Calculated properties

Q: What does PET-OMat-S (machine-learned potential) give for LiMgPdHg [F4̄3m, No. 216]?
A: The E_form is -0.45 eV/atom.

Task: estimate the r2SCAN+rVV10 result for Al₂Ga₄Se₃S₃ [Cm, No. 8] (remark: doubtful: it includes the strain energy of another functional's geometry).
Answer: E_form -0.82 eV/atom

Q: What does PBEsol give for TaV5N6 [P-62m]?
A: The E_form is -1.28 eV/atom.

Q: What does MACE-MPA-0 (machine-learned potential) give for LuAlO₃ [R3c, No. 161]?
A: The E_form is -3.47 eV/atom.

Q: What does PBEsol give for TaNbAsP [Cm, No. 8]?
A: The E_form is -0.86 eV/atom.

Task: estimate the PBE+D3 result for CdHgTe2 [P3m1].
Answer: E_form -0.24 eV/atom

Task: estimate the LDA result for Ta₂VCN₂ [Amm2, No. 38].
Answer: E_form -1.09 eV/atom

Task: estimate the PBE result for TaNbCo4 [P-3m1].
Answer: E_form -0.19 eV/atom

Task: estimate the PET-OMAD-S (machine-learned potential) result for GePb₃C₃Sn [P3m1, No. 156].
Answer: E_form 1.16 eV/atom

Task: estimate the PET-OMat-S (machine-learned potential) result for TiHfCN [P4/mmm, No. 123].
Answer: E_form -1.36 eV/atom

Task: estimate the r2SCAN+rVV10 result for Sb₂STe₂ [R3m, No. 160].
Answer: E_form -0.16 eV/atom

Task: estimate the PBE+D3(BJ) result for Ga₈Se₅S₃ [P3m1, No. 156].
Answer: E_form -0.61 eV/atom

Task: estimate the MACE-MPA-0+D3(BJ) (machine-learned potential) result for a two-dimensional structure of Mo₃SSe₃Te₂ [Cm, No. 8] (1 layer).
Answer: E_form -0.49 eV/atom

Q: What does optB88-vdW give for WMoSi₄ [C2/m, No. 12] (remark: doubtful: it includes the strain energy of another functional's geometry)?
A: The E_form is -0.23 eV/atom.

Q: What does PBEsol give for TaNbMoWAs8 [Cm]?
A: The E_form is -0.38 eV/atom.

Q: What does r2SCAN give for Li₂AlGaO₄ [Pc, No. 7]?
A: The E_form is -2.64 eV/atom.

Q: What does r2SCAN+D3(BJ) give for a two-dimensional structure of β-InSe (1 layer) (remark: doubtful: it includes the strain energy of another functional's geometry)?
A: The E_form is -0.61 eV/atom.

Task: estimate the r2SCAN result for Ca2WSeO8 [I-4] (remark: doubtful: it includes the strain energy of another functional's geometry).
Answer: E_form -2.33 eV/atom

Q: What does rev-vdW-DF2 give for SnGeSe2 [P21/m]?
A: The E_form is -0.35 eV/atom.

Q: What does r2SCAN+D3(BJ)-ATM give for Cs₄SnGeCl₁₂ [R3̄m, No. 166]?
A: The E_form is -1.79 eV/atom.

Task: estimate the r2SCAN result for Pb2ZrTiO6 [Pmm2] (remark: doubtful: it includes the strain energy of another functional's geometry).
Answer: E_form -2.66 eV/atom

Task: estimate the PBE result for Co₂SiGe [P2₁, No. 4].
Answer: E_form -0.37 eV/atom

Q: What does revTPSS give for W₂S₅O [I4/mmm, No. 139] (remark: doubtful: it includes the strain energy of another functional's geometry)?
A: The E_form is -0.21 eV/atom.

Task: estimate the PBE result for Hf₂GeSi₃ [C2, No. 5] (remark: doubtful: it includes the strain energy of another functional's geometry).
Answer: E_form -0.47 eV/atom